compound & symmetry & system & functional & Seebeck coefficient with 10²⁰ electrons per cm³ at 300 K, with scattering in proportion to the density of states [μV/K] & Seebeck coefficient with 10²⁰ holes per cm³ at 300 K, with scattering in proportion to the density of states [μV/K] \\
\hline
HfAl4C4 & P-3m1 & temperature: 300, bands: hse06, doping: 20 & Boltzmann transport with scattering in proportion to the density of states (r2SCAN's bands fitted to HSE06's, with spin-orbit coupling) & -98 & 176 \\
NbPtAl & F-43m & temperature: 300, bands: hse06, doping: 20 & Boltzmann transport with scattering in proportion to the density of states (r2SCAN's bands fitted to HSE06's, with spin-orbit coupling) & -24 & 7 \\
half-Heusler ZrNiGe & - & temperature: 300, doping: 20 & scattering in proportion to the density of states in r2SCAN with spin-orbit coupling & -162 & 192 \\
OsAs2Se & P1 & temperature: 300, doping: 20 & scattering in proportion to the density of states in r2SCAN with spin-orbit coupling & -22 & 29 \\